Relaxed structures from a DFT study of interstitial C near the interface of nitrided SiO2 on 4H-SiC(11-20)

They can include metastable forms and reference structures, such as a clean host or a free molecule. Learned potentials proposed many of the starting structures, and made any amorphous part.

A periodic cell (C137H8N24O120Si214, charge -1, net moment 1 μB), relaxed in HSE06:
503
Lattice="10.6618 10.0772 0 -10.6618 10.0772 0 0.2082 1.0451 27.3764" pbc="T T T"
C -7.953 12.233 0.544
Si 0.931 2.888 0.638
Si 2.628 10.25 0.617
Si -8.035 10.265 0.599
C 2.719 12.211 0.587
Si -0.746 5.39 0.736
Si -4.476 7.822 0.728
Si 6.211 7.834 0.719
C -4.37 9.695 0.717
C 6.299 9.707 0.722
Si -2.663 10.489 0.737
Si 8.008 10.502 0.747
Si 0.948 12.966 0.657
Si -0.706 15.473 0.693
Si 4.585 5.305 0.8
Si 0.933 7.845 0.785
Si -4.429 12.943 0.767
Si 6.257 12.941 0.815
Si 4.583 15.367 0.803
Si 0.938 17.929 0.789
N -4.46 4.611 0.932
N 0.846 4.653 0.871
N -6.04 7.037 0.938
N -0.652 7.142 0.928
N 4.64 7.056 0.925
N -9.66 9.613 0.873
N 1.001 9.609 0.872
N -2.836 12.236 0.916
N -4.458 14.694 0.911
N 0.874 14.725 0.877
N -0.648 17.219 0.922
N 7.837 12.245 0.954
C 0.032 2.136 2.15
C -7.052 9.671 2.14
C 3.614 9.666 2.144
C 0.029 12.21 2.143
C -1.733 14.751 2.129
Si 0.07 0.247 2.183
Si -1.757 2.786 2.207
C -1.739 4.674 2.18
C 3.573 4.653 2.234
Si -3.505 5.291 2.226
Si 1.807 5.279 2.21
C -3.46 7.178 2.167
C 1.877 7.16 2.231
C 7.208 7.179 2.164
Si -7.022 7.763 2.222
Si -1.686 7.807 2.197
Si 3.65 7.76 2.218
C -1.708 9.709 2.167
C 8.957 9.708 2.171
Si 0.068 10.321 2.182
Si 5.37 10.349 2.216
Si -5.298 10.35 2.208
C -5.329 12.232 2.242
Si -7.094 12.831 2.184
Si 3.574 12.826 2.22
Si -1.767 12.86 2.176
C 3.575 14.723 2.241
Si -3.503 15.368 2.204
Si 1.815 15.358 2.221
C 1.872 17.237 2.24
Si -1.681 17.883 2.193
C 5.336 12.23 2.272
Si 0.912 2.757 3.727
Si -4.367 7.805 3.74
Si 6.298 7.802 3.737
C -4.381 9.698 3.736
C 0.933 9.691 3.75
C 6.283 9.695 3.74
Si -7.948 10.304 3.714
Si -2.6 10.332 3.739
Si 2.714 10.3 3.719
Si 8.065 10.33 3.745
C -7.974 12.203 3.725
C 2.683 12.198 3.74
Si 0.908 12.833 3.729
Si -0.845 15.365 3.729
C -4.386 4.666 3.781
C 0.929 4.651 3.761
Si -0.845 5.289 3.752
Si 4.487 5.279 3.767
C -6.147 7.182 3.779
C -0.832 7.19 3.764
C 4.518 7.179 3.776
Si 0.956 7.798 3.76
C -9.728 9.693 3.752
C -2.608 12.234 3.753
C 8.056 12.231 3.774
Si -4.401 12.85 3.757
Si 6.265 12.849 3.78
C -4.383 14.743 3.764
C 0.928 14.726 3.76
Si 4.489 15.358 3.775
C -0.832 17.265 3.761
Si 0.955 17.877 3.764
Si 0.057 0.244 5.288
C 0.046 2.137 5.284
Si -1.726 2.765 5.303
C 3.601 4.644 5.296
C -1.727 4.655 5.295
Si -3.5 5.288 5.303
Si 1.825 5.276 5.289
C -3.487 7.182 5.283
C 1.842 7.174 5.292
C 7.175 7.18 5.28
Si -7.044 7.802 5.296
Si -1.714 7.805 5.293
Si 3.619 7.799 5.294
C -7.052 9.691 5.269
C -1.721 9.694 5.282
C 3.611 9.689 5.27
C 8.943 9.691 5.286
Si -5.273 10.321 5.275
Si 0.055 10.32 5.287
Si 5.39 10.319 5.278
C -5.286 12.216 5.287
C 0.042 12.213 5.28
C 5.374 12.214 5.302
Si -7.068 12.831 5.27
Si -1.73 12.842 5.289
Si 3.593 12.831 5.282
C -1.728 14.731 5.276
C 3.598 14.721 5.3
Si -3.502 15.363 5.291
Si 1.823 15.354 5.291
C 1.841 17.251 5.295
Si -1.713 17.88 5.29
Si 0.938 2.759 6.819
C 0.94 4.648 6.827
C -4.39 4.652 6.836
Si -0.832 5.282 6.827
Si 4.495 5.278 6.825
C -6.157 7.175 6.831
C -0.824 7.177 6.825
C 4.505 7.174 6.829
Si -4.382 7.802 6.815
Si 0.951 7.798 6.821
Si 6.28 7.8 6.812
C -9.716 9.688 6.829
C -4.387 9.69 6.814
C 0.945 9.687 6.828
C 6.276 9.689 6.816
Si -7.941 10.319 6.814
Si -2.61 10.322 6.819
Si 2.72 10.318 6.815
Si 8.053 10.322 6.821
C -7.948 12.212 6.819
C -2.619 12.216 6.827
C 2.711 12.211 6.825
C 8.044 12.216 6.838
Si -4.396 12.84 6.819
Si 0.936 12.835 6.817
Si 6.268 12.84 6.83
C -4.39 14.728 6.826
C 0.938 14.723 6.826
Si -0.834 15.359 6.815
Si 4.495 15.356 6.829
C -0.824 17.253 6.823
Si 0.951 17.876 6.822
C -3.487 7.175 8.346
C 1.843 7.172 8.35
C 7.174 7.174 8.342
Si -5.275 10.32 8.348
Si 5.388 10.32 8.348
C 1.843 17.249 8.35
C 0.051 2.133 8.359
Si -1.725 2.758 8.371
C -1.722 4.647 8.365
C 3.607 4.647 8.359
Si -3.496 5.282 8.363
Si 1.831 5.277 8.357
Si -7.045 7.799 8.362
Si -1.713 7.798 8.354
Si 3.617 7.798 8.361
C -7.051 9.689 8.357
C -1.717 9.687 8.356
C 3.611 9.688 8.356
C 8.946 9.687 8.357
Si 0.058 10.316 8.368
C -5.283 12.214 8.351
C 0.049 12.209 8.355
C 5.379 12.214 8.358
Si -7.058 12.835 8.36
Si -1.727 12.835 8.362
Si 3.603 12.836 8.364
C -1.723 14.723 8.354
C 3.606 14.725 8.362
Si -3.497 15.358 8.355
Si 1.831 15.355 8.356
Si -1.713 17.874 8.352
Si 0.059 20.394 8.369
Si 0.935 2.751 9.898
C 0.941 4.64 9.892
C -4.385 4.65 9.899
Si -0.835 5.272 9.901
Si 4.502 5.279 9.888
C -6.145 7.176 9.895
C -0.816 7.168 9.883
C 4.516 7.176 9.895
Si -4.37 7.799 9.879
Si 0.961 7.792 9.883
Si 6.291 7.799 9.875
C -9.71 9.682 9.916
C -4.38 9.687 9.877
C 0.95 9.682 9.914
C 6.282 9.687 9.874
Si -7.935 10.314 9.903
Si -2.604 10.316 9.893
Si 2.725 10.314 9.901
Si 8.059 10.317 9.894
C -7.948 12.209 9.906
C -2.619 12.21 9.902
C 2.713 12.21 9.907
C 8.045 12.211 9.91
Si -4.395 12.838 9.883
Si 0.934 12.828 9.894
Si 6.269 12.839 9.889
C -4.387 14.726 9.89
C 0.94 14.717 9.889
Si -0.835 15.35 9.89
Si 4.503 15.356 9.891
C -0.817 17.245 9.88
Si 0.96 17.87 9.882
C 0.046 2.124 11.433
C -1.732 4.637 11.448
C 3.623 4.652 11.422
Si -3.505 5.282 11.436
Si 1.838 5.262 11.419
C -3.474 7.178 11.405
C 1.858 7.17 11.399
C 7.186 7.178 11.4
Si -7.023 7.794 11.436
Si -1.689 7.794 11.415
Si 3.638 7.794 11.437
C -7.042 9.691 11.446
C -1.715 9.687 11.43
C 3.617 9.692 11.443
C 8.947 9.688 11.431
Si -5.257 10.319 11.41
Si 5.403 10.321 11.404
C -5.277 12.22 11.413
C 0.044 12.201 11.426
C 5.385 12.222 11.417
Si -7.065 12.837 11.447
Si -1.739 12.819 11.449
Si 3.596 12.838 11.447
C -1.735 14.713 11.432
C 3.624 14.73 11.424
Si 1.838 15.341 11.416
Si -3.507 15.358 11.425
C 1.859 17.247 11.398
Si -1.691 17.873 11.412
Si -1.737 2.742 11.46
Si 0.061 10.304 11.464
Si 0.063 20.381 11.466
C -0.76 7.165 12.94
C -4.356 9.686 12.948
C 6.301 9.688 12.938
Si -0.814 15.356 12.94
C -0.763 17.242 12.936
Si 1.005 17.86 12.95
Si 0.898 2.71 13
C 0.939 4.616 12.963
Si -0.808 5.277 12.96
Si 4.488 5.282 12.979
C -6.096 7.166 12.993
C 4.564 7.166 12.996
Si -4.329 7.79 12.962
Si 1.007 7.783 12.953
Si 6.328 7.792 12.955
Si -7.942 10.329 12.994
Si -2.58 10.293 12.997
Si 2.712 10.332 12.988
Si 8.078 10.295 12.998
C -7.987 12.213 13.026
C -2.637 12.197 13.023
C 2.668 12.216 13.022
C 8.026 12.2 13.036
Si -4.406 12.838 12.966
Si 0.893 12.793 12.99
Si 6.255 12.843 12.973
C -4.39 14.73 13
C 0.933 14.696 12.956
C 6.275 14.733 13.015
Si 4.488 15.361 12.983
C 0.958 9.673 13.06
C 0.962 19.747 13.059
N 2.03 7.098 14.208
N -5.425 12.204 14.243
N 5.222 12.211 14.241
N -3.327 17.208 14.246
N 2.024 17.175 14.207
N -0.08 1.986 14.307
N 3.503 4.614 14.288
N -3.32 7.131 14.254
N -1.638 9.573 14.328
N 9.017 9.568 14.324
N -0.085 12.078 14.296
N 3.492 14.695 14.288
Si 1.898 5.365 14.386
Si -1.709 7.811 14.415
Si -5.291 10.443 14.379
Si 5.352 10.45 14.356
Si 1.886 15.444 14.385
Si -3.416 15.453 14.446
Si -1.718 17.885 14.41
Si -1.655 2.759 14.531
Si -3.404 5.377 14.464
Si -7.065 7.811 14.451
Si 3.599 7.815 14.458
C -6.996 9.677 14.469
C 3.656 9.681 14.461
Si -0.054 10.329 14.543
Si -1.664 12.839 14.513
Si -7.006 12.94 14.454
Si 3.642 12.946 14.451
C -1.659 14.741 14.525
Si -0.054 20.387 14.544
C -1.644 4.666 14.558
H -7.509 10.025 15.374
H 3.147 10.033 15.367
O -4.292 10.094 15.596
O 6.348 10.102 15.568
O 0.946 5.16 15.704
O -0.996 7.116 15.721
O 0.92 15.234 15.699
O -1.018 17.18 15.72
O -4.182 4.946 15.812
H -2.239 12.345 15.782
H 8.429 12.336 15.795
O -4.201 15.018 15.786
Si -0.646 5.514 15.931
O -6.476 7.279 15.863
O 4.185 7.308 15.881
Si -0.678 15.575 15.894
O -7.501 12.582 15.974
O 3.134 12.6 15.974
O 0.453 19.909 16.041
O 0.458 9.918 16.056
O 4.155 4.652 17.106
O 4.159 14.742 17.095
Si -4.288 9.96 17.185
Si 6.38 10 17.152
Si -4.93 15.106 17.208
Si 5.735 15.121 17.224
Si -6.068 7.569 17.395
Si 4.62 7.575 17.413
Si -7.321 13.367 17.402
Si 3.33 13.392 17.393
O -1.114 15.136 17.386
O -1.003 5.136 17.454
O -5.6 9.104 17.561
O 5.124 9.098 17.594
O 7.75 9.325 17.601
O -2.985 9.202 17.706
Si 0.545 9.984 17.692
O 6.394 11.48 17.743
Si 0.52 20.026 17.677
O 5.815 6.54 17.758
O -4.86 6.558 17.768
O -4.235 11.436 17.785
O 0.356 1.435 17.981
O 1.907 3.524 18.064
O 0.422 11.53 18.108
O 1.908 13.659 18.079
O 1.962 9.435 18.236
O -4.244 14.041 18.2
O 6.393 14.062 18.238
O -8.73 9.428 18.269
O 3.394 7.322 18.424
O 3.354 17.38 18.387
O -0.594 9.175 18.509
O -6.42 12.551 18.477
O 4.21 12.566 18.476
O -0.602 19.229 18.548
Si -4.817 12.615 18.695
Si 5.815 12.626 18.692
Si 0.919 2.59 18.949
Si -0.698 5.007 19.047
Si 8.516 9.283 19.016
Si 0.95 12.744 19.01
Si -0.792 15.096 18.968
Si -2.111 9.25 19.063
Si -7.93 8.473 19.313
Si 2.725 8.492 19.32
O 0.432 16.105 19.305
O -0.357 3.464 19.389
O -0.349 13.609 19.414
O 0.568 5.901 19.504
O -2.761 18.093 19.802
O -1.997 5.474 19.896
O -2.378 10.596 19.935
O -2.047 15.566 19.881
O -2.56 8.017 19.98
O -6.673 9.19 20.02
O 3.951 9.261 20.037
O 8.244 10.583 19.952
O -8.918 12.028 20.16
O -4.333 12.408 20.203
O 6.267 12.373 20.199
O 1.793 12.253 20.292
O 1.761 7.947 20.477
O 1.788 17.954 20.483
Si 0.663 16.839 20.734
Si -2.223 16.927 20.765
Si 0.883 6.656 20.942
Si -2.103 6.763 20.886
Si -3.452 11.273 20.949
Si 7.155 11.252 20.958
O -0.754 17.451 21.226
O -0.625 7.11 21.443
Si -6.096 9.747 21.42
O -4.511 10.125 21.404
O 6.111 10.101 21.419
Si 4.535 9.726 21.46
O -6.916 11.082 21.689
Si -8.339 11.835 21.654
O 3.708 11.059 21.81
Si 2.342 11.892 21.754
O 1.038 15.754 21.88
O -3.177 16.681 22.031
O -3.172 6.537 22.078
O -2.615 12.028 22.116
O 7.914 12.006 22.163
C 1.391 5.631 22.353
O -9.462 10.964 22.436
O -8.032 13.216 22.373
O -6.377 8.612 22.531
O 4.311 8.559 22.548
O 1.157 11.058 22.488
O -1.269 4.164 22.57
O 2.692 13.204 22.641
O -0.967 14.167 22.653
Si -2.329 13.334 23.039
O -3.638 14.289 22.954
O 6.789 14.256 23.001
O 2.482 5.365 23.074
Si 8.134 13.341 23.058
Si 0.197 15.207 23.156
Si -0.015 4.943 23.3
Si -3.908 5.77 23.317
Si -3.794 15.867 23.303
O -5.429 6.337 23.524
O 5.359 6.322 23.589
Si -5.763 7.908 23.836
Si 2.352 3.657 23.919
Si 4.957 7.883 23.862
O -0.447 16.417 23.978
O -4.304 8.539 24.064
O 6.397 8.57 24.093
Si 1.029 10.835 24.083
Si -9.455 10.978 24.062
O -0.576 6.142 24.212
Si 2.34 13.449 24.199
O 1.232 14.602 24.225
O 0.764 3.946 24.292
O 1.931 9.593 24.53
O -0.511 10.688 24.478
O 10.324 11.026 24.531
O -8.809 9.591 24.581
O -8.481 12.13 24.574
O -2.065 12.83 24.56
O 8.458 12.905 24.588
O -3.123 5.954 24.735
O -2.928 16.05 24.669
O 1.65 12.132 24.828
O -3.088 10.494 25.021
O 7.705 10.516 24.972
O -7.126 14.091 25.022
O -1.736 18.323 25.037
O -6.683 8.236 25.135
O -1.831 8.183 25.065
O 3.606 13.811 25.117
Si -1.527 16.729 25.113
Si -1.702 6.576 25.221
O 4.027 8.243 25.154
Si -3.256 8.911 25.201
Si 7.487 8.952 25.192
Si -1.763 11.385 25.203
Si 8.964 11.501 25.204
Si -7.836 9.185 25.782
Si 2.859 9.174 25.781
Si -6.667 14.143 26.547
O -3.789 8.411 26.636
O 6.964 8.453 26.637
O 3.386 10.496 26.636
Si 4.043 14.073 26.645
O -1.098 16.208 26.587
O -1.312 6.115 26.725
O -7.267 10.471 26.658
H 0.382 3.624 26.793
O 1.886 8.385 26.807
O -1.51 11.403 26.793
O 9.156 11.46 26.806
O -5.112 13.603 26.813
H 0.42 13.706 26.794
O 1.896 18.44 26.83
O 4.092 5.677 26.88
O 5.591 13.556 26.866
O 4.111 15.697 26.874
H -4.703 11.084 27.202
H 5.97 11.096 27.206
